Simulation summary

Calculations on Tc incorporated on the Re sublattice (Tc_Re) in monoclinic RbReO₄ [C2/c, #15] (1 in 4) with AM05 yield a theoretical widest gap near the Fermi level of 3.827 eV and a theoretical gap between filled and empty levels of 3.827 eV. Calculations on the (11-20) surface of NiSe [R3m] (19.7 Å film) with SevenNet-0 (machine-learned potential) yield a surface energy of 0.27 J/m². With PET-OMat-S (machine-learned potential), we obtain for hexagonal TaV₂C₃ [P6̄2c, #190] a formation energy of -0.21 eV per atom. Calculations on Ti2SnO6 [C222] with PBE yield a volume of 21.4 Å³ per atom. With PBE+D3(BJ), we obtain for a sheet of GaSbSe2Te [R3m] (1 layer) a formation energy of -0.18 eV per atom. Calculations on a (001) surface slab of ZrSiO₄ (about 8 Å thick) with HSE06@PBE yield a theoretical band gap of 6.24 eV. With TPSS, we obtain for a two-dimensional crystal of monoclinic AlCl₃ [C2/m, #12] (2 layers) an electron affinity of 2.25 eV. With rev-vdW-DF2, we obtain for a two-dimensional crystal of tetragonal CuSe [P4/nmm, #129] (1 layer) a density of states within about 0.2 eV of the Fermi level of 0.668 states/eV per atom.